First-principles data

ωB97M-V//ωB97X-D3(BJ) gives an intermediate minimum on the potential energy surface for the gas-phase ligand exchange TaCl5 + In(CH3)3 → Ta(CH3)Cl4 + In(CH3)2Cl (singlet, with both the old and the new bonds, off the path) (remark: not checked against measurements) an enthalpy at 298 K relative to the separated reactants of -70.1 kJ/mol. RPBE on r2SCAN geometries predicts that a Sb dopant on a Si site in Mo3Si (Pm-3n) (remark: not checked against measurements) has a solution energy (against bulk Sb and bulk Si) of 1.96 eV. DD-r2SCAN predicts that a vacancy of O next to interstitial H in α-quartz SiO2 (P3221) (net spin 0 μB at charge +3 and 1 μB at charge +2) (remark: one charge is never the lowest (negative U); the pair isn't bound at some charges; an unsure charge correction; such values missed their lab check) has an emission width at 0 K (hole capture at charge +2) of 0.71 eV. DFT (r2SCAN) gives a K dopant on a W site in NW (Pm-3m) (rich limits set by the pure elements or spontaneous vacancies, ignoring other compounds) (remark: not checked against measurements) a solution energy (W-rich, K from bulk K) of 7.59 eV and a solution energy (N-rich, K from bulk K) of 6.63 eV. r2SCAN+rVV10 predicts that Ca-substituted wurtzite ZnO (8.33% cation-site substitution) ((0001) film at +1% biaxial strain, one quasi-random Zn44Ca4O48 cell, uniform polarization reversal through the layered hexagonal structure) (remark: not checked against measurements) has a switching barrier of 171.1 meV per formula unit, an energy of the reversed state relative to the start, with the dopants left in place of 0.0 meV per formula unit and a spontaneous polarization (half the charge switched along c) of 75.9 μC/cm². r2SCAN on HSE06 geometries predicts that a defect pair of an In dopant on a Hf site and a Lu dopant on a Hf site in monoclinic HfO2 (charge -1, spin 1/2, about C1 symmetry, nucleus: O with 1 Hf at 2.10 Å, 1 Lu at 2.23 Å and 1 In at 2.28 Å, with the most spin) (remark: this charge is never the stable one) has a quadrupole coupling eQVzz/h of ¹⁷O of -12.6 MHz and a net spin on the atom (in its Voronoi cell) of 0.717 electrons. DFT (r2SCAN) gives interstitial F in Nb (Im-3m) (under 1 bar each of HF and H2, if no compound forms) (remark: not checked against measurements) a log10 of the solubility in F atoms per host atom (100 °C) of -9.7, a log10 of the solubility in F atoms per host atom (400 °C) of -7.1 and a log10 of the solubility in F atoms per host atom (800 °C) of -5.8. rev-vdW-DF2 predicts that N(CH3)2 on η2-CuAl(001), Al/Cu termination, axes chosen so that b < c < a (remark: this method missed its lab check) has a formation energy (against CH4(g), NH3(g) and H2(g)) of 0.72 eV. r2SCAN+rVV10 gives the reaction Si-O + CH3OH → Si-OCH3 + H-O of one molecule with one Si-O bond in Si30C10O55H30 supercell representing OSG (SiCOH) with 1 terminal methyl per 3 Si (at one 1.64 Å bond picked as typical, with the attacked Si bonded to 3 O and 1 C, and the leaving O to 2 Si at an angle of 132° to the bond, with the molecule beside it, before it reacts) (remark: the glass is a bond-switching model) a Bader charge of the attacked Si of 3.16 e, a Bader charge of the leaving O of -1.64 e, a Bader charge of the molecule's O of -1.17 e and a Bader charge of the transferred H of 0.60 e. HSE06-D3//r2SCAN+rVV10 gives the W(CO)6/GaN(10-10) adsorption system with a bare substrate (coverage 1.01 per nm², intact) (remark: not checked against measurements; at best metastable, as a reacted form is lower in r2SCAN+rVV10) an adsorption energy (negative if bound) of -2.35 eV. DFT (r2SCAN) predicts that a Cd dopant on an Au site in Al2Au (Fm-3m) (remark: not checked against measurements) has a solution energy (against bulk Cd and bulk Au) of 2.21 eV. r2SCAN on HSE06 geometries gives Zn on Ga's site next to a vacancy of O in InGaZnO4 (P2/m) (Ga and Zn ordered in rows, charge 0, spin 1/2, on the O site with 2 Ga and 2 Zn at a mean 1.99 Å, about Cs symmetry, nucleus: Ga with 5 O at 1.86 to 2.17 Å, 3.35 Å from the atom with the most spin, mean of 2 alike) (remark: this charge is never the stable one) a quadrupole coupling eQVzz/h of ⁶⁹Ga of 10.0 MHz and a net spin on the atom (in its Voronoi cell) of 0.003 electrons.